At the HSE06@PBE level, the (11-20) ordered K<sub>2</sub>Se<sub>0.5</sub>Te<sub>0.5</sub> surface [R-3m, rhombohedral] (11.1 Å slab) shows an ionization energy of 4.28 eV.
According to PBE+D3(BJ), a sheet of gamma-In2S3 [P-3m1] (1 layer) has an ionization energy of 6.87 eV.
At the GGA-PBE level, the (11-20) Mg<sub>3</sub>SSe<sub>2</sub> surface [P3m1, trigonal] (4.2 Å slab) shows an ionization energy of 6.44 eV.
According to GGA-PBE, a (001) slab of galena (lead(II) sulfide) [Fm-3m, cubic] (11.9 Å slab) has an ionization energy of 4.47 eV. In experiments on PbS (Fm-3m), the ionisation energy is 5 eV (photoemission threshold).
At the PBE+D3 level, the (10-10) 2H-silicon carbide surface (slab thickness 8.0 Å, H-passivated) shows an ionization energy of 5.02 eV.
According to GGA-PBEsol, a sheet of 2H-MoTe2 [P63/mmc] (3 layers) has an ionization energy of 4.84 eV. Measurements on MoTe2 (P63/mmc) find an ionisation energy of 4.9 eV ((0001) face, photoemission).
At the r²SCAN level, the (110) surface of zinc-blende GaAs [F-43m] (10.0 Å film) shows an ionization energy of 5.20 eV. As measured, it has an ionisation energy of 5.4 eV (single crystal, (110) face, cleaved surface, photoelectric yield spectra).
At the LDA level, a sheet of CdCl2-type NiI2 [R-3m] (1 layer) (remark: not the ground state) shows an ionization energy of 5.28 eV.
According to LDA, the (010) CsRbSiBrI<sub>5</sub> surface [Imm2, orthorhombic] (7.9 Å slab) has an ionization energy of 5.83 eV.
According to LDA, the (110) rock-salt lithium iodide surface (8.4 Å slab) has an ionization energy of 6.03 eV. Experiment gives LiI (Fm-3m) an ionisation energy of 7.3 eV (photoemission threshold).
According to WC, a freestanding sheet of germanium monoselenide has an ionization energy of 4.38 eV.
At the GGA-PBEsol level, the (110) B1 lithium chloride surface (7.2 Å slab) shows an ionization energy of 6.78 eV.
At the r²SCAN level, the (0001) potassium phosphide surface [P6<sub>3</sub>/mmc, hexagonal] (15.2 Å slab) shows an ionization energy of 2.06 eV.
According to HSE06@PBE, the (001) rubidium fluoride surface [Fm-3m, cubic] (8.2 Å slab) has an ionization energy of 7.45 eV.
At the HSE06@PBE level, the (11-20) ordered Cd<sub>0.5</sub>Zn<sub>0.5</sub>Te surface [P3m1, trigonal] (4.5 Å slab) shows an ionization energy of 6.11 eV.
According to HSE, the (001) potassium hydride surface [Fm-3m, cubic] (22.4 Å slab) has an ionization energy of 4.59 eV.